Computed values

With r2SCAN, we obtain for Pd (space group Fm-3m) (+1.6% uniaxial strain along [111]) a resistivity ρ at 300 K of 9.5 micro-ohm cm. When unstrained Pd (Fm-3m) is measured, the resistivity is 11 μΩ cm (293 K).